DFT results

- unpassivated In0.5Ga0.5As(110) surface, etch step *Ga + *AsH2 + HCl(g) → *Ga-Cl + AsH3(g) (HCl turning AsH2 into AsH3, with its Cl going to Ga; once the site has reacted with 2 HCl), 1.46 nm² cell: HSE06-D3(BJ)//r2SCAN+rVV10 (remark: its k-points omit Γ, so the gap may be too wide; the alloy is an ordered stand-in) theoretical initial thin-slab band gap including surface states 1.99 eV, slab valence band maximum (VBM) including surface states, relative to vacuum, before reaction -5.89 eV, energy of the lowest unoccupied state of the initial slab, referenced to vacuum -3.89 eV, theoretical HOMO–LUMO gap of the thin slab at the transition state, including surface states 1.87 eV, theoretical E_LUMO − E_HOMO of the reacted thin slab (surface states counted, any gas product removed) 2.02 eV, slab HOMO energy vs. vacuum after reaction, with any gas-phase product removed -6.17 eV
- aqueous [Co(C6H6NO6)(H2O)2]⁻ ion, distorted octahedral, quartet, ligand bound by 1 amine N and 3 carboxyl O; ligand, in any protonation state: nitrilotriacetate: B3LYP-D4/C-PCM with no outer waters min. Co–O bond length (ligand carboxyl O) 2.059 angstrom, d_max(Co–O_carboxyl) 2.085 angstrom, distance from the Co center to the coordinated amine nitrogen 2.204 angstrom, minimum Co–O(H2O) bond distance 2.126 angstrom, greatest cobalt–oxygen bond length to an aqua ligand 2.294 angstrom
- otherwise H-covered AlN(0001), reaction GaCl(g) + NH2* → NH(GaHCl)* (insertion in a surface bond) at a surface Al atom, H on three top atoms in four, a neighbouring Al bears H, 1.00 nm² cell: transition-state theory on rev-vdW-DF2//r2SCAN+rVV10 (remark: not checked against measurements; a lower path may exist; the surface rearranged as it relaxed) log₁₀ of the rate of crossing the barrier from the gas, per free site, in s⁻¹, at p = 1 Torr and T = 1100 °C 0.6, log₁₀ of the rate of crossing the barrier from the gas, per free site, in s⁻¹, at p = 1 Torr and T = 1350 °C 0.9, log₁₀ of the rate of crossing the barrier from the gas, per free site, in s⁻¹, at p = 1 Torr and T = 1600 °C 1.1, log10 of the rate coefficient in s⁻¹ for crossing the barrier out of the adsorbed state at 1100 °C 4.4, log10 of the rate coefficient in s⁻¹ for crossing the barrier out of the adsorbed state at 1350 °C 5.7, log10 of the rate coefficient in s⁻¹ for crossing the barrier out of the adsorbed state at 1600 °C 6.7
- bare wurtzite ZnO(10-10), ordered monolayer of the carboxylic acid C8H8O2 (R-COOH → RCOO* + H*, R = benzyl, H* on a surface anion), 2.98 molecules per nm², 1 per cell: BEEF-vdW on rev-vdW-DF2 geometries (remark: this kind of calculation missed its lab check; such changes were mostly too negative) WF shift vs. uncoated substrate (flat-band vacuum-level step) -0.73 eV
- ruthenium metal (Ru) [P6_3/mmc], ordered alloy formed by replacing 1 out of every 16 Ru atoms with Rh, neutral Ru15Rh cell of symmetry P-6m2, in tension along [0001], other stresses relaxed: DFT-r2SCAN bond length d of the most stretched Ru–Ru pair at a tensile strain of 10% 2.893 angstrom, bond length d of the most stretched Ru–Ru pair at a tensile strain of 10.9% 2.952 angstrom, bond length d of the most stretched Ru–Ru pair at a tensile strain of 12.5% 3.030 angstrom, bond length d of the most stretched Ru–Ru pair at a tensile strain of 15% 3.129 angstrom
- 4H-silicon carbide [P6_3mc], P dopant on a C site next to a B dopant on a C site, 4H polytype, charge +1, spin 1/2, on the quasi-cubic site of C and the quasi-cubic site of C, about C1 symmetry, nucleus: C with 4 Si at 1.88 to 1.90 Å, 3.07 Å from the atom with the most spin: PBEsol on HSE06 geometries isotropic HFCC for ¹³C 12.0 MHz, ¹³C anisotropic hyperfine parameter b (A∥ = a + 2b) 6.84 MHz, Voronoi spin population of the atom 0.065 electrons
- chlorine-terminated Ge(111) surface, reaction BH3(g) + Cl* → BH2* + HCl(g) (exchange with a surface group; the two bonds swap partners) at a surface Ge atom, 1.25 nm² cell: r2SCAN+rVV10 d(B–Ge) at the TS (bond formed) 2.26 angstrom, d(H–Cl) at the TS (bond formed) 1.86 angstrom, R(B-H) in the transition-state geometry, bond broken 1.40 angstrom, R(Ge-Cl) in the transition-state geometry, bond broken 2.89 angstrom, lower limit of the transition-state imaginary frequency 824 cm⁻¹
- Σ5 (310)[001] symmetric tilt grain-boundary diffusion of interstitial H in CsCl-type RuAl: DFT-r2SCAN (remark: not checked against measurements) migration barrier along [001] 0.37 eV, migration barrier along [1-30] 0.73 eV, lowest activation energy for migration along the boundary minus that in the bulk 0.18 eV, migration barrier in the easiest direction minus the bulk's, plus the segregation energy -0.27 eV
- freestanding (201)-oriented antipolar Pbca ZrO2 thin film with a thickness of 12 cation layers, indexed on a 10.1 × 5.3 × 5.1 Å cell, bare: r2SCAN+rVV10 (remark: not checked against measurements) surface energy per unit area (mean of both faces) 1.76 J m-2, ΔE vs. bulk monoclinic (P21/c) 366.5 meV per cation, parent-crystal ΔE vs. bulk monoclinic (P21/c) 21.0 meV per cation, absolute electrostatic potential energy difference between the vacuum regions on either side of the slab 0.00 eV
- alpha-quartz silicon dioxide [P3_221], S dopant on an O site next to a C dopant on a Si site, charge -1, spin 1/2, about C1 symmetry, nucleus: Si with 4 O at 1.61 to 1.63 Å, 2.62 Å from the atom with the most spin: DD-PBE0 on HSE06 geometries (remark: a lower, rearranged state exists; the isotropic part lacks core polarization) A_iso(²⁹Si) -5.04 MHz, b(²⁹Si) (A∥ = a + 2b) -1.56 MHz
- amorphous mixed oxide of indium, gallium and zinc in the atomic proportions 1:2:1, O atom (bonded to 2 Ga and 1 Zn; 2.78 Å from the defect) at an O vacancy holding one H (charge +1; as H on metal; the missing O was bonded to 1 In and 2 Ga; nearest metals Ga at 1.7 Å, In at 2.7 Å, Ga at 2.9 Å, Ga at 3.0 Å and Zn at 3.1 Å): DFT-r2SCAN (remark: such values missed their lab check; a learned potential made the glass) oxygen-17 quadrupolar coupling C_Q 4.04 MHz, asymmetry η_Q of the quadrupole coupling tensor 0.33
- an O vacancy near the interface of amorphous HfO2 on amorphous Al2O3, 4.1 Å into the amorphous Al2O3 from interface 1, at a site bonded to 3 Al: DFT-HSE06 (remark: one site in one model; a nearby site is lower; a lower state of another sort isn't counted; not converged with the cell's size; a lower structure may be missing; this method missed its lab check) U_eff (q = +1) -0.46 eV
- third intermediate in the aqueous cleavage of the Si-O bond of Si(OH)2-O in the ring Si(OH)2O(SiH2O)3 (a cluster model of SiO2) by HF with HCl, 3 further explicit waters, etchant at 1 mol/L, its parts already together, associative path; at this point: adduct: B3LYP-D4/C-PCM Si–O(leaving group) distance 1.953 angstrom, Si–F bond distance (new bond) 1.677 angstrom, angle between the newly formed bond and the leaving-group bond 176 °
- rhombohedral perovskite lanthanum aluminum oxide, vanadium dopant on an Al site, net spin 1 μB at charge +1 and 2 μB at charge 0: r2SCAN + one-dimensional multiphonon theory with HSE06 coupling (remark: the carrier changes its orbital on the way; from an extrapolated curve; other routes probably dominate; depends on where the coupling is taken; such values missed their lab check badly, and real capture can be far faster) direct non-radiative multiphonon capture cross-section for electrons at 300 K, defect initially in charge state +1 2.2e-18 cm²
- monoclinic hafnium dioxide [P2_1/c], Cu in an interstitial position next to a Lu dopant on a Hf site, charge +2, atom: Cu with 4 O at 1.82 to 1.84 Å and 2 Hf at 2.57 to 2.58 Å, part of the defect: DFT-r2SCAN Cu Bader charge q (ground state) 1.13 e
- clean Pd(111), surface Pd atom (bonded to H and 9 Pd; 0.1 Å above the adsorbate-free surface's top heavy atom; one of 2 alike) beside reacted SiH2I2 (split into SiH (on Pd), H (on Pd) and 2 × I (on Pd)), coverage 0.95 per nm²: RPBE ΔSCF on r2SCAN+rVV10 geometries (remark: its lab check passed, but had no case like this; other products may be lower) Pd 3d5/2 BE (vs. E_F, one-point calibration to experiment) 335.03 eV, Pd 3d5/2 chemical shift referenced to the substrate's own Pd 3d5/2 line -0.06 eV